Simulation summary

With HSE06 ΔSCF on r2SCAN+rVV10 geometries, we obtain for an In atom (bonded to 3 C, and to O of the surface) of intact adsorbed InMe3 on β-Si3N4(0001) with 6.0 OH and 6.0 NH per nm² (coverage 0.67 per nm²) (remark: not checked against measurements; the surface is metastable, as it has a lower form) a binding-energy shift ΔEB of the In 3d5/2 peak from In with 3 C neighbours in trimethylindium vapour of -0.99 eV.
With PBEsol ΔSCF on r2SCAN+rVV10 geometries, we obtain for an In atom (in C2H6In; bonded to 2 C, and to 2 P of the surface) of the adsorbed product of the step InMe3 → InMe2* + Me* on clean (110) surface of InP (at a coverage of 0.68/nm²) (remark: its lab check passed, but had no case like this; the product may have lower forms) an In 3d5/2 relative binding energy (substrate line set to zero) of 0.15 eV.